Crystal  Case  Theory  Remark  Arrhenius activation energy of desorption of the gaseous product (250 °C) [eV]  Log10 of the rate constant of desorption of the gaseous product in s⁻¹ (250 °C)
monoclinic HfO₂(1̄11) hydroxylated to 2.3 OH/nm² at terminal sites and 2.3 OH/nm² at bridging sites  reaction Mo(CO)6 → Mo(CO)5* + CO, cell footprint 1.31 nm², gas pressure set to 10 Pa  transition-state theory on optB88-vdW//r²SCAN+rVV10  not checked against measurements; with estimated vibrations  0.59  10.1